First-principles data

Within PBE, Cu1 Ir5 Ta2 (P4/mmm) is found to have a calculated band-gap energy of 0.00 eV. Mo2 Si3 Zr3 (P6_3/mcm) (no spin) was studied in PBE, where its calculated band-gap energy equals 0.00 eV.